Relaxed structures from a DFT study of Fe on Al's site in InAlP2 (P-4m2)

They can include metastable forms and reference structures, such as a clean host or a free molecule. Learned potentials proposed many of the starting structures, and made any amorphous part.

A periodic cell (Al11FeIn12P24, charge -1, atomic moments summing to 3.5 μB), relaxed in r2SCAN with forces of up to 0.19 eV/Å left:
48
Lattice="-4.0164 -8.0328 -5.6938 4.0164 -8.0328 5.6938 -8.0328 4.0164 5.6938" pbc="T T T"
Al -6.024 -6.021 -2.86
Al -2.009 -10.039 -2.827
Fe -2.009 -6.024 -2.849
P -2.006 -12.061 -1.551
P -6.028 -8.031 -1.551
P -2.018 -8.019 -1.595
P -2.003 -4.028 -1.596
P -6.033 -4.015 -1.547
In -0.008 -16.035 0.025
In 0 -12.08 0.025
In -8.031 -8.024 0.002
In -3.987 -8.042 -0.021
In -0.032 -8.036 -0.031
In -8.026 -3.985 0.032
In -3.985 -4.013 -0.027
In -0.029 -4.001 -0.024
P -0.006 -10.034 1.541
P -4.015 -6.026 1.54
P -0.005 -6.021 1.533
P -4.003 -2.008 1.545
P 0.011 -14.06 1.595
P -4.023 -10.042 1.556
P -8.031 -6.025 1.559
P -8.047 -1.998 1.595
P 0.004 -2.008 1.553
Al -2.005 -10.048 2.844
Al -6.017 -6.028 2.847
Al -2.007 -6.027 2.835
Al 1.995 -6.026 2.838
Al -6.023 -2.008 2.826
Al -1.999 -2.001 2.845
Al -6.027 -10.042 2.86
Al 1.998 -10.044 2.86
P -2.012 -8.033 4.133
P 2.008 -8.025 4.137
P -6.02 -4.017 4.138
P -2.008 -4.017 4.135
P -6.02 -0.002 4.142
P -6.025 -12.047 4.157
P -6.019 -8.034 4.151
In -4.005 -8.057 5.721
In 0 -8.03 5.69
In -4.017 -4.016 5.695
In 0 -4.018 5.696
P -4.022 -6.016 7.25
P -4.018 -2.004 7.248
P -0.016 -6.023 7.25
Al -2.019 -6.021 8.554

A periodic cell (Al11FeIn12P24, charge +1), relaxed in r2SCAN with forces of up to 0.13 eV/Å left:
48
Lattice="-4.0164 -8.0328 -5.6938 4.0164 -8.0328 5.6938 -8.0328 4.0164 5.6938" pbc="T T T"
Fe -2.014 -6.013 -2.853
Al -5.998 -6.006 -2.815
P -2.031 -7.875 -1.694
P -2.017 -4.144 -1.694
P -6.035 -8.034 -1.573
P -1.999 -12.023 -1.549
P -6.033 -3.985 -1.545
In -4.02 -12.035 -0.012
In -8.034 -8.028 -0.002
In -4.023 -8.003 -0.032
In -8.05 -3.999 0.021
In -4.009 -4.03 -0.022
P -3.996 -10.015 1.521
P -0.014 -10.007 1.53
P -8.03 -6.015 1.547
P -4.013 -6.019 1.536
P -4.05 -2.014 1.526
P -0.037 -2.011 1.524
P -0.015 -6.015 1.55
P 0.148 -14.035 1.66
P -8.198 -1.996 1.666
Al -6.008 -10.017 2.825
Al -2.01 -10.019 2.844
Al -10.054 -6.005 2.793
Al -6.02 -6.022 2.837
Al -2.04 -2.01 2.835
Al -2.024 -6.025 2.857
Al -6.054 -2.01 2.861
P -6.006 -12.025 4.127
P -6.017 -8.025 4.137
P 2.022 -8.032 4.148
P -6.029 -4.019 4.128
P -2.017 -4.01 4.131
P -6.018 0.01 4.12
P -2.02 -8.035 4.162
In -8.05 -3.974 5.65
In -7.997 -12.03 5.693
In -8.009 -8.017 5.697
In -4.039 -8.019 5.716
In 0.006 -8.021 5.692
In -4.017 -3.998 5.688
In -8.041 -0.016 5.651
P -3.986 -6.005 7.246
P 0.048 -6.007 7.234
P -4.014 -1.995 7.245
Al -6.013 -6.016 8.49
Al -1.969 -6.008 8.536
Al -6.024 -1.996 8.523

A periodic cell (Al11FeIn12P24, charge +1, atomic moments summing to 2.1 μB), relaxed in r2SCAN:
48
Lattice="-4.0164 -8.0328 -5.6938 4.0164 -8.0328 5.6938 -8.0328 4.0164 5.6938" pbc="T T T"
In -4.011 -8.028 -5.68
Al -6.09 -6.019 -2.814
P -2.033 -7.945 -1.674
P -2.019 -4.1 -1.675
P -6.034 -8.043 -1.561
P -2.003 -12.052 -1.538
P -6.049 -3.998 -1.536
In -4.021 -12.041 0.004
In -8.022 -8.036 0.014
In -4.012 -8.021 -0.037
In -8.047 -3.996 0.048
In -4.013 -4.044 -0.029
P -4.012 -10.023 1.538
P -0.027 -10.023 1.538
P -4.017 -6.034 1.536
P -0.006 -6.031 1.54
P -3.982 -2.027 1.522
P -0.005 -2.028 1.53
P -8.015 -6.021 1.567
P -0.001 -14.057 1.683
P -8.047 -1.987 1.7
Al -10.037 -6.039 2.808
Al -2.019 -6.03 2.845
Fe -10.049 -2.008 2.757
Al -2 -2.02 2.845
Al -6.012 -10.031 2.857
Al -2.025 -10.03 2.855
Al -6.006 -6.031 2.862
Al -5.958 -2.015 2.865
P -6.008 -4.023 4.148
P -2.003 -4.025 4.132
P -6.018 -12.032 4.169
P -6.014 -8.039 4.169
P -2.016 -8.035 4.153
P 2.007 -8.034 4.151
P -6.012 -0.004 4.151
In -8.051 -3.994 5.639
In -8.054 -0.027 5.644
In -8.019 -8.034 5.71
In -4.012 -8.026 5.728
In -0.004 -8.03 5.701
In -3.996 -4.009 5.702
P -0.027 -6.015 7.242
P -4.009 -6.015 7.265
P -4.011 -2.006 7.264
Al -6.033 -6.012 8.499
Al -6.026 -2.011 8.529
Al -2.007 -6.019 8.571

A periodic cell (Al11FeIn12P24, charge +1, atomic moments summing to 3.5 μB), relaxed in r2SCAN:
48
Lattice="-4.0164 -8.0328 -5.6938 4.0164 -8.0328 5.6938 -8.0328 4.0164 5.6938" pbc="T T T"
In -4.006 -8.032 -5.674
Al -6.078 -6.021 -2.818
P -2.017 -8.025 -1.663
P -6.034 -8.043 -1.562
P -2.027 -4.023 -1.644
P -2.002 -12.064 -1.534
P -6.044 -4.005 -1.543
In -4.021 -12.043 0.001
In 0.014 -12.043 0.024
In -4.015 -8.024 -0.035
In -8.04 -4.011 0.039
In -4.021 -4.023 -0.02
P -4.015 -10.025 1.539
P -0.017 -10.022 1.549
P -4.015 -6.031 1.526
P -0.008 -6.028 1.536
P -3.994 -2.014 1.529
P -0.006 -2.026 1.536
P -8.017 -6.032 1.555
P 0.005 -14.057 1.654
P -8.047 -2.011 1.652
Al 2.001 -9.992 2.836
Al -10.036 -6.077 2.809
Al -6.009 -6.035 2.848
Al -2.019 -6.032 2.838
Fe -10.044 -2.004 2.832
Al -2.003 -2.019 2.841
Al -6.016 -10.032 2.858
Al -2.024 -10.034 2.852
Al -5.97 -2.008 2.861
P -6.015 -4.022 4.133
P -2.006 -4.025 4.127
P -6.022 0 4.142
P -6.019 -12.038 4.162
P -6.018 -8.034 4.166
P -2.023 -8.038 4.151
P 2.012 -8.006 4.159
In -4.02 -8.018 5.729
In -0.005 -8.026 5.693
In -8.03 -4.003 5.657
In -4 -4.016 5.698
In -8.048 -0.013 5.659
In -4.012 -0.009 5.701
P -0.018 -6.017 7.239
P -4.017 -6.013 7.265
P -4.009 -2.011 7.253
Al -6.022 -2.006 8.527
Al -2.007 -6.016 8.561

A periodic cell (Al11FeIn12P24, charge +3, atomic moments summing to 2.1 μB), relaxed in r2SCAN with forces of up to 0.11 eV/Å left:
48
Lattice="-4.0164 -8.0328 -5.6938 4.0164 -8.0328 5.6938 -8.0328 4.0164 5.6938" pbc="T T T"
Fe -2.018 -6.023 -2.858
Al -6.06 -6.011 -2.786
P -2.034 -7.948 -1.704
P -2.018 -4.099 -1.702
P -6.031 -8.046 -1.579
P -2.014 -12.057 -1.534
P -6.024 -3.986 -1.54
In -8.026 -8.043 0.013
In -4.049 -8.018 -0.001
In -8.05 -4.034 0.02
In -4.036 -4.044 0.014
P -4.003 -10.029 1.529
P -4.01 -6.035 1.543
P -4.022 -2.017 1.525
P -0.031 -2.021 1.54
P -0.024 -10.03 1.552
P -8.021 -6.024 1.567
P -0.019 -6.032 1.558
P 0.094 -14.045 1.687
P -8.142 -1.997 1.712
Al -6.01 -10.029 2.831
Al -10.049 -6.077 2.787
Al -2.029 -10.019 2.855
Al -6.011 -6.036 2.853
Al -2.027 -6.037 2.867
Al -5.977 -2.019 2.898
Al -2.032 -2.033 2.851
P -6.001 -12.029 4.143
P -6.018 -8.044 4.15
P -6.031 -4.032 4.14
P -2.014 -4.027 4.133
P -6.021 0.006 4.128
P -2.011 -8.045 4.168
P 2.012 -8.023 4.162
In -8.013 -7.997 5.675
In -4.031 -7.991 5.695
In 0 -8.024 5.705
In -8.027 -3.99 5.673
In -4.001 -4.009 5.696
In -0.014 -4.01 5.694
In -8.021 -0.033 5.673
In -7.999 3.987 5.673
P 0.028 -6.013 7.235
P -3.992 -6.021 7.27
P -4.015 -2.009 7.255
Al -6.019 -5.972 8.485
Al -1.969 -6.013 8.548
Al -6.02 -2.008 8.524

A periodic cell (Al11FeIn12P24, charge -3, atomic moments summing to 2.4 μB), relaxed in r2SCAN with forces of up to 0.25 eV/Å left:
48
Lattice="-4.0164 -8.0328 -5.6938 4.0164 -8.0328 5.6938 -8.0328 4.0164 5.6938" pbc="T T T"
Al -5.98 -6.031 -2.899
Al -2.015 -9.996 -2.793
P -2.026 -12.049 -1.573
P -2 -7.971 -1.615
P -2.009 -4.077 -1.62
P -6.002 -4.049 -1.571
P -6.005 -8.011 -1.538
In -0.038 -15.994 0.043
In -0.035 -12.113 0.033
In -4.018 -12.047 0.016
In -3.932 -8.053 -0.031
In -0.08 -8.069 -0.026
In -8.031 -8.007 -0.005
In -7.997 -3.98 0.008
In -3.946 -3.991 -0.04
In -0.087 -3.965 -0.033
P -4.018 -6.022 1.529
P -0.009 -6.015 1.512
P 0.053 -14.049 1.611
P 0 -10.061 1.559
P -4.034 -10.049 1.586
P -8.036 -6.01 1.564
P -8.002 -2.014 1.557
P -3.993 -2.003 1.58
P 0.008 -1.982 1.565
Al -6.008 -6.027 2.849
Al -2.007 -6.026 2.818
Al 1.976 -6.023 2.836
Fe -9.978 -2.015 2.806
Al -6.027 -1.997 2.825
Al -6.026 -10.054 2.883
Al -2.004 -10.067 2.854
Al 1.99 -10.083 2.901
Al -1.987 -1.982 2.864
P -2.012 -8.029 4.114
P 1.993 -8.028 4.122
P -6.044 -4.01 4.143
P -2.013 -4.018 4.135
P -6.042 -12.059 4.172
P -6.032 -8.03 4.153
P -6.051 0.007 4.154
In -4.007 -8.074 5.719
In -0.007 -8.047 5.697
In -4.029 -4.027 5.697
P -4.04 -6.033 7.253
P -0.033 -6.03 7.253
P -4.021 -2.001 7.25
Al -2.032 -6.016 8.557

A periodic cell (Al11FeIn12P24, atomic moments summing to 4.2 μB), relaxed in r2SCAN with forces of up to 0.13 eV/Å left:
48
Lattice="-4.0164 -8.0328 -5.6938 4.0164 -8.0328 5.6938 -8.0328 4.0164 5.6938" pbc="T T T"
In -4.011 -8.022 -5.685
Al -6.026 -6.021 -2.84
Fe -2.01 -6.025 -2.849
P -2.009 -12.054 -1.554
P -6.029 -8.037 -1.558
P -2.012 -8.017 -1.587
P -2.013 -4.033 -1.586
P -6.03 -4.008 -1.549
In 0.003 -12.055 0.005
In -8.03 -8.033 0.002
In -4.012 -8.031 -0.01
In -8.033 -4.01 0.016
In -4.011 -4.018 -0.006
P -4.016 -10.038 1.546
P -0.008 -10.036 1.548
P -4.013 -6.026 1.547
P -0.008 -6.027 1.544
P -4.018 -2.007 1.545
P -0.009 -2.011 1.548
P 0.022 -14.052 1.589
P -8.03 -6.029 1.556
P -8.06 -2.005 1.588
Al -6.023 -10.037 2.847
Al -2.012 -10.039 2.847
Al 2.005 -10.036 2.842
Al -10.044 -6.029 2.841
Al -6.019 -6.029 2.846
Al -2.011 -6.029 2.848
Al 2.002 -6.027 2.838
Al -6.023 -2.009 2.846
Al -2.013 -2.01 2.846
P -6.02 -12.041 4.146
P -6.02 -8.034 4.146
P -2.012 -8.037 4.146
P 2.009 -8.029 4.144
P -6.018 -4.021 4.135
P -2.01 -4.019 4.137
P -6.019 0.001 4.139
In -4.017 -8.033 5.709
In -0.001 -8.026 5.697
In -8.037 -4.016 5.676
In -4.014 -4.013 5.695
In -0.002 -4.017 5.694
In -8.04 -0.001 5.681
P -4.017 -2.006 7.248
P -4.013 -6.015 7.253
P 0 -6.018 7.251
Al -2.006 -6.02 8.55

A periodic cell (Al11FeIn12P24, charge +2, atomic moments summing to 1.1 μB), relaxed in r2SCAN with forces of up to 0.16 eV/Å left:
48
Lattice="-4.0164 -8.0328 -5.6938 4.0164 -8.0328 5.6938 -8.0328 4.0164 5.6938" pbc="T T T"
Fe -2.018 -6.012 -2.858
Al -6.02 -6.005 -2.799
P -2.032 -7.887 -1.712
P -2.021 -4.13 -1.707
P -6.035 -8.035 -1.572
P -2.005 -12.032 -1.549
P -6.025 -3.977 -1.541
In -8.034 -8.031 0.002
In -4.035 -7.997 -0.019
In -8.052 -4.013 0.007
In -4.017 -4.031 -0.003
P -3.989 -10.017 1.515
P -0.015 -10.018 1.53
P -8.032 -6.01 1.55
P -4.012 -6.019 1.544
P -4.042 -2.007 1.527
P -0.043 -2.006 1.528
P -0.021 -6.018 1.555
P 0.138 -14.034 1.685
P -8.194 -1.992 1.701
Al -6.005 -10.015 2.81
Al -2.011 -10.017 2.842
Al -10.058 -6.026 2.785
Al -6.021 -6.021 2.835
Al -2.042 -2.013 2.843
Al -2.028 -6.025 2.865
Al -6.028 -2.008 2.88
P -5.997 -12.019 4.115
P -6.017 -8.029 4.126
P 2.021 -8.027 4.148
P -6.034 -4.024 4.13
P -2.019 -4.012 4.134
P -6.019 0.017 4.123
P -2.013 -8.04 4.165
In -7.989 -12.048 5.67
In -8.006 -8.007 5.673
In -4.04 -8.001 5.691
In 0.009 -8.016 5.695
In -8.04 -3.974 5.658
In -4.016 -3.998 5.685
In -0.007 -4.003 5.682
In -8.032 -0.02 5.66
P -3.985 -6.011 7.248
P 0.047 -6.005 7.233
P -4.016 -1.998 7.244
Al -6.013 -6.001 8.481
Al -1.964 -6.008 8.532
Al -6.024 -1.998 8.52

A periodic cell (Al11FeIn12P24, charge +2, atomic moments summing to 2.9 μB), relaxed in r2SCAN:
48
Lattice="-4.0164 -8.0328 -5.6938 4.0164 -8.0328 5.6938 -8.0328 4.0164 5.6938" pbc="T T T"
Al -6.088 -6.007 -2.818
P -2.025 -7.972 -1.67
P -2.025 -4.056 -1.67
P -6.034 -8.032 -1.578
P -6.045 -3.988 -1.551
P -2.01 -12.049 -1.543
In -4.03 -12.029 -0.007
In -8.023 -8.03 -0.003
In -4.032 -8.013 -0.039
In -8.046 -4.006 0.025
In -4.034 -4.028 -0.023
P -4.007 -10.014 1.526
P -0.023 -10.016 1.538
P -4.018 -6.026 1.52
P -0.013 -6.02 1.535
P -3.995 -2.01 1.513
P -0.017 -2.014 1.529
P -8.017 -6.015 1.56
P 0.026 -14.037 1.675
P -8.073 -1.982 1.692
Al -6.008 -10.016 2.839
Al -2.028 -10.017 2.848
Al -10.041 -6.06 2.785
Al -6.005 -6.019 2.846
Al -2.028 -6.023 2.838
Fe -10.049 -1.997 2.803
Al -2.016 -2.014 2.84
Al -5.961 -2.001 2.864
P -6.009 -12.017 4.15
P -2.017 -8.027 4.146
P 2.011 -8.011 4.148
P -6.01 -4.013 4.134
P -2.005 -4.018 4.118
P -6.014 0.013 4.134
P -6.015 -8.025 4.153
In -8.028 -3.985 5.638
In -8.034 -0.016 5.64
In -8.012 -12.051 5.679
In -8.017 -8.005 5.682
In -4.02 -7.995 5.701
In -0.007 -8.017 5.69
In -3.993 -3.997 5.686
P -0.012 -6.003 7.225
P -4.002 -6.003 7.258
P -4.008 -1.996 7.253
Al -6.025 -5.971 8.482
Al -6.022 -1.999 8.51
Al -1.992 -6.005 8.553

A periodic cell (Al23FeIn24P48, charge -1, atomic moments summing to 3.5 μB), relaxed in r2SCAN:
96
Lattice="0 8.0328 11.3876 8.0328 -12.0491 0 8.0328 12.0491 0" pbc="T T T"
In 8.025 -12.015 0.027
In 8.031 -8.066 0.029
In 4.016 -4.01 0.002
In 8.029 -4.024 0.003
In 12.052 -4.019 0.002
In 4.011 0.037 0.033
In 8.03 0.011 -0.001
In 4.032 3.984 0.022
In 8.035 8.034 0
P 8.028 -2.004 1.545
P 12.053 -2.002 1.548
P 4.012 6.028 1.544
P 8.026 6.019 1.548
P 12.05 6.021 1.549
P 8.036 10.034 1.546
P 8.04 -10.045 1.586
P 8.039 -6.024 1.553
P 4.01 -2.01 1.551
P 4.008 2.016 1.586
P 8.039 2.012 1.555
P 12.039 2.009 1.554
Al 6.028 -6.03 2.848
Al 6.017 -2.004 2.848
Al 10.039 -1.994 2.841
Al 6.015 2.012 2.828
Al 10.039 2.008 2.846
Al 14.063 2.006 2.825
Al 6.015 6.021 2.848
Al 10.037 6.009 2.842
Al 6.03 10.047 2.848
Al 10.043 -6.023 2.87
Fe 2.007 2.01 2.851
Al 10.036 10.04 2.871
P 6.027 -4.017 4.144
P 10.042 -3.992 4.138
P 2.002 0.001 4.107
P 6.03 0.004 4.142
P 10.041 0.005 4.148
P 14.052 0.004 4.146
P 2.018 4.017 4.108
P 6.03 4.016 4.146
P 10.043 4.01 4.147
P 14.058 4.011 4.141
P 6.025 8.034 4.145
P 10.041 8.009 4.138
In 8.039 -4.02 5.699
In 3.982 0.004 5.661
In 8.028 -0.005 5.697
In 12.054 -0.003 5.698
In 0.039 4.022 5.662
In 3.986 4.032 5.67
In 8.029 4.016 5.693
In 12.057 4.016 5.692
In 4.012 8.03 5.698
In 8.037 8.037 5.697
In 12.045 8.038 5.695
In 8.065 12.037 5.671
P 8.031 -6.03 7.248
P 4.015 2.014 7.227
P 8.036 2.007 7.245
P 12.044 2.01 7.245
P 8.032 6.024 7.245
P 12.046 6.024 7.242
P 12.052 10.05 7.242
P 8.034 14.061 7.223
P 8.035 -2.013 7.252
P 4.021 6.026 7.253
P 4.014 10.038 7.251
P 8.023 10.038 7.254
Al 6.022 -2.006 8.546
Al 6.017 2.008 8.529
Al 2.008 6.032 8.545
Al 6.024 6.027 8.546
Al 10.039 6.026 8.541
Al 14.055 6.021 8.539
Al 10.04 10.041 8.536
Al 6.033 14.061 8.525
Al 10.039 14.058 8.521
Al 10.041 -2.007 8.558
Al 10.039 2.001 8.551
Al 6.021 10.04 8.554
P 6.03 0.007 9.834
P 2.01 4.013 9.83
P 6.024 4.013 9.833
P 10.041 4.018 9.837
P 14.059 4.013 9.834
P 2.004 8.033 9.849
P 6.016 8.029 9.846
P 10.044 8.033 9.838
P 14.062 8.027 9.829
P 6.028 12.062 9.826
P 10.045 12.053 9.831
P 10.043 0.001 9.853
In 12.058 8.041 11.386
In 8.032 12.044 11.381
In 12.054 12.044 11.385

A periodic cell (Al23FeIn24P48, charge +1, atomic moments summing to 3.6 μB), relaxed in r2SCAN:
96
Lattice="0 8.0328 11.3876 8.0328 -12.0491 0 8.0328 12.0491 0" pbc="T T T"
In 8.04 -8.042 0.002
In 4.011 4.004 -0.001
In 12.05 4.017 -0.001
P 4.015 -1.998 1.546
P 8.031 -2.013 1.55
P 12.047 -2.013 1.548
P 8.032 6.03 1.549
P 8.028 10.052 1.544
P 8.057 -10.047 1.588
P 8.031 -6.039 1.556
P 3.986 2.005 1.59
P 8.032 2.01 1.551
P 12.046 2.008 1.552
P 4.02 6.012 1.551
P 12.047 6.029 1.551
Al 6.018 -6.024 2.85
Al 10.043 -6.035 2.842
Al 6.02 -2.006 2.844
Al 10.038 -2.014 2.843
Fe 2.004 2.014 2.846
Al 6.023 2.013 2.844
Al 10.037 2.009 2.848
Al 14.051 2.01 2.847
Al 6.026 6.026 2.847
Al 10.037 6.033 2.842
Al 6.021 10.043 2.843
Al 10.037 10.059 2.831
P 6.021 -4.014 4.139
P 10.043 -4.028 4.142
P 2.005 0.035 4.124
P 6.022 0.003 4.139
P 10.04 -0.003 4.141
P 14.058 -0.001 4.14
P 2.013 3.985 4.135
P 6.023 4.019 4.145
P 10.041 4.023 4.144
P 14.063 4.017 4.145
P 6.026 8.034 4.14
P 10.039 8.05 4.139
In 8.03 -4.016 5.689
In 4.013 0.014 5.682
In 8.031 0.002 5.688
In 12.048 -0.001 5.689
In 0.007 4.013 5.69
In 4.016 4.016 5.694
In 8.033 4.02 5.692
In 12.05 4.016 5.691
In 4.018 8.032 5.691
In 8.033 8.04 5.688
In 12.046 8.04 5.688
In 8.033 12.059 5.686
P 8.032 -6.024 7.243
P 8.03 -2.007 7.24
P 8.034 2.008 7.244
P 12.046 2.007 7.242
P 4.016 6.025 7.249
P 8.032 6.028 7.245
P 12.046 6.027 7.242
P 4.016 10.041 7.242
P 8.033 10.044 7.243
P 12.044 10.048 7.24
P 4.019 2.007 7.253
P 8.03 14.056 7.251
Al 6.025 -1.999 8.536
Al 10.037 -2.006 8.531
Al 6.033 2.01 8.544
Al 10.039 2.011 8.537
Al 2.004 6.023 8.538
Al 6.024 6.026 8.544
Al 10.038 6.031 8.54
Al 14.053 6.024 8.536
Al 6.019 10.045 8.538
Al 10.038 10.048 8.538
Al 6.014 14.056 8.54
Al 10.038 14.056 8.541
P 6.03 -0.004 9.844
P 10.041 -0.005 9.837
P 2.008 4.018 9.834
P 6.028 4.016 9.838
P 10.041 4.014 9.836
P 14.054 4.016 9.833
P 2.007 8.041 9.831
P 6.022 8.04 9.838
P 10.041 8.037 9.838
P 14.056 8.039 9.832
P 6.02 12.045 9.839
P 10.041 12.05 9.84
In 8.032 -4 11.379
In 4.014 4.02 11.382
In 8.036 4.01 11.385
In 12.048 4.013 11.382
In 4.011 8.046 11.381
In 8.03 8.035 11.385
In 12.051 8.037 11.384
In 8.03 12.049 11.385
In 8.031 16.07 11.379

A periodic cell (Al23FeIn24P48, charge -2, atomic moments summing to 2.7 μB), relaxed in r2SCAN:
96
Lattice="0 8.0328 11.3876 8.0328 -12.0491 0 8.0328 12.0491 0" pbc="T T T"
In 8.026 -11.994 0.044
In 8.022 -8.088 0.041
In 4.018 -4.002 0.002
In 8.029 -4.03 0.007
In 12.056 -4.033 0.008
In 4.033 0.055 0.045
In 4.038 3.957 0.043
In 8.033 8.046 0.004
P 12.05 -2.01 1.55
P 8.04 2.009 1.547
P 12.038 2.009 1.548
P 8.033 6.022 1.545
P 12.05 6.023 1.543
P 8.066 -10.041 1.608
P 8.038 -6.027 1.555
P 4.01 -2.009 1.556
P 8.033 -2.008 1.55
P 3.974 2.005 1.611
P 4.01 6.019 1.554
P 8.04 10.041 1.556
Al 6.029 -6.034 2.847
Al 6.015 -2.001 2.849
Fe 2.006 2.009 2.845
Al 5.995 2.007 2.804
Al 10.038 2.005 2.838
Al 14.08 2.007 2.807
Al 6.016 6.015 2.846
Al 10.04 6.011 2.845
Al 6.032 10.047 2.849
Al 10.04 -6.042 2.889
Al 10.04 -1.999 2.852
Al 10.041 10.058 2.89
P 6.028 -4.019 4.142
P 10.042 -3.998 4.149
P 2.014 0.036 4.077
P 6.019 0.005 4.139
P 14.07 0.004 4.139
P 2.013 3.981 4.075
P 6.018 4.009 4.137
P 10.044 4.006 4.144
P 14.067 4.01 4.138
P 6.026 8.03 4.142
P 10.042 8.009 4.144
P 10.044 0.006 4.152
In 8.035 -4.02 5.707
In 3.957 -0.012 5.653
In 8.016 -0.004 5.69
In 12.072 -0.003 5.69
In 0.068 4.035 5.651
In 3.954 4.037 5.652
In 8.019 4.012 5.681
In 12.067 4.015 5.683
In 4.017 8.029 5.705
In 8.036 8.033 5.699
In 12.049 8.034 5.698
In 8.101 12.039 5.654
P 4.01 2.012 7.214
P 8.034 2.008 7.245
P 12.047 2.01 7.244
P 8.034 6.014 7.245
P 12.048 6.019 7.247
P 8.03 10.037 7.248
P 12.052 10.038 7.25
P 8.038 14.064 7.216
P 8.035 -6.026 7.259
P 8.04 -2.006 7.253
P 4.015 6.025 7.259
P 4.012 10.043 7.251
Al 6.021 -2.011 8.544
Al 6.003 2.004 8.52
Al 6.022 6.028 8.542
Al 10.04 6.018 8.544
Al 14.06 6.029 8.543
Al 6.029 10.038 8.541
Al 10.04 10.038 8.536
Al 6.043 14.055 8.518
Al 10.04 14.06 8.515
Al 10.042 -2.008 8.57
Al 10.04 1.989 8.553
Al 2.007 6.043 8.562
P 6.031 0.006 9.822
P 2.009 4.012 9.835
P 6.027 4.011 9.827
P 10.043 4.009 9.839
P 14.058 4.012 9.826
P 6.027 8.029 9.83
P 10.045 8.029 9.837
P 14.063 8.028 9.833
P 6.023 12.056 9.817
P 10.042 12.053 9.829
P 10.046 -0.001 9.863
P 2.012 8.037 9.866
In 8.027 8.037 11.384
In 12.061 8.037 11.386
In 8.025 12.045 11.376
In 12.058 12.044 11.376

A periodic cell (Al23FeIn24P48, atomic moments summing to 4.2 μB), relaxed in r2SCAN:
96
Lattice="0 8.0328 11.3876 8.0328 -12.0491 0 8.0328 12.0491 0" pbc="T T T"
In 8.033 -12.039 0.008
In 8.032 -8.04 0.01
In 4.019 -4.013 0
In 12.052 -4.018 0
In 4.017 0.011 0.009
In 8.036 0.003 0
In 12.052 0.004 0.002
In 4.018 4.006 0.009
In 8.036 4.017 0.001
In 12.05 4.017 0.003
P 8.031 -2.009 1.547
P 12.05 -2.008 1.549
P 8.033 6.026 1.549
P 8.054 -10.041 1.576
P 8.034 -6.025 1.553
P 4.015 -2.004 1.552
P 3.997 2.008 1.582
P 8.036 2.009 1.551
P 12.045 2.009 1.552
P 4.015 6.021 1.55
P 12.05 6.026 1.551
P 8.035 10.043 1.551
Al 6.025 -6.026 2.848
Al 6.024 -2.007 2.847
Al 10.04 -2.004 2.844
Fe 2.007 2.01 2.848
Al 6.025 2.011 2.844
Al 10.04 2.009 2.85
Al 14.057 2.009 2.84
Al 6.024 6.026 2.846
Al 10.04 6.022 2.845
Al 6.025 10.043 2.846
Al 10.041 -6.023 2.853
Al 10.04 10.041 2.854
P 6.028 -4.016 4.141
P 10.043 -4.01 4.141
P 2.009 0.016 4.119
P 6.024 0.002 4.14
P 10.043 0 4.144
P 14.062 0.002 4.141
P 2.01 4.003 4.122
P 6.026 4.019 4.142
P 10.043 4.018 4.147
P 14.061 4.015 4.141
P 6.027 8.034 4.14
P 10.042 8.028 4.143
In 8.036 -4.016 5.693
In 4.008 0 5.683
In 8.032 0 5.694
In 12.054 0 5.694
In 0.011 4.022 5.686
In 4.01 4.018 5.686
In 8.032 4.019 5.697
In 12.054 4.02 5.696
In 4.018 8.034 5.692
In 8.034 8.034 5.693
In 12.051 8.032 5.692
In 8.043 12.047 5.687
P 8.037 -6.021 7.247
P 8.037 -2.01 7.244
P 4.014 2.007 7.237
P 8.036 2.008 7.244
P 12.048 2.009 7.244
P 4.013 6.027 7.243
P 8.032 6.028 7.247
P 12.05 6.027 7.248
P 4.016 10.039 7.243
P 8.034 10.038 7.246
P 12.048 10.04 7.24
P 8.034 14.059 7.237
Al 6.026 -2.003 8.536
Al 10.043 -2.007 8.544
Al 6.024 2.008 8.536
Al 10.041 2.005 8.545
Al 2.009 6.027 8.547
Al 6.02 6.024 8.541
Al 10.041 6.027 8.543
Al 14.06 6.025 8.543
Al 6.023 10.042 8.54
Al 10.042 10.044 8.541
Al 6.025 14.056 8.537
Al 10.04 14.057 8.536
P 6.025 0.001 9.837
P 10.04 -0.002 9.845
P 2.011 4.014 9.836
P 6.025 4.014 9.834
P 10.043 4.016 9.836
P 14.059 4.013 9.834
P 2.009 8.038 9.843
P 6.026 8.034 9.837
P 10.045 8.036 9.836
P 14.059 8.04 9.833
P 6.028 12.049 9.837
P 10.045 12.052 9.836
In 8.033 4.014 11.386
In 8.034 16.068 11.386

A periodic cell (Al11FeIn12P24, charge +2, net moment 3 μB), relaxed in HSE06:
48
Lattice="-4.0164 -8.0328 -5.6938 4.0164 -8.0328 5.6938 -8.0328 4.0164 5.6938" pbc="T T T"
Al -6.095 -6.011 -2.819
P -6.039 -8.032 -1.565
P -2.028 -8.018 -1.624
P -6.043 -3.992 -1.551
P -2.032 -4.003 -1.623
P -2.018 -12.055 -1.538
In -8.029 -8.029 0.001
In -4.041 -8.018 -0.028
In -8.039 -4.011 0.024
In -4.043 -4.021 -0.013
P -4.011 -10.021 1.529
P -0.02 -10.019 1.534
P -4.02 -6.024 1.518
P -0.009 -6.019 1.537
P -3.989 -2.002 1.513
P -0.009 -2.009 1.538
P -0.006 -14.04 1.641
P -8.014 -6.022 1.551
P -8.03 -1.989 1.636
Al -6.012 -10.019 2.84
Al -2.029 -10.018 2.849
Al -10.028 -6.063 2.793
Al -6.009 -6.018 2.843
Al -2.029 -6.02 2.837
Fe -10.039 -1.994 2.809
Al -2.016 -2.011 2.846
Al -5.959 -1.994 2.855
P -2.017 -8.025 4.146
P -6.002 -4.008 4.132
P -2.007 -4.017 4.125
P -6.012 0.014 4.14
P -6.006 -12.022 4.153
P -6.012 -8.025 4.156
P 2.001 -8.008 4.15
In -8.016 -3.986 5.632
In -8.032 -0.008 5.637
In -8.021 -8.006 5.664
In -4.019 -7.995 5.703
In -0.012 -8.017 5.687
In -3.996 -3.995 5.689
In -0.019 -3.998 5.692
P -4.002 -5.998 7.244
P -0.019 -6.008 7.22
P -4.005 -1.996 7.245
Al -6.019 -5.968 8.483
Al -2.001 -6.007 8.548
Al -6.014 -1.997 8.508
In -3.999 -4.023 11.353
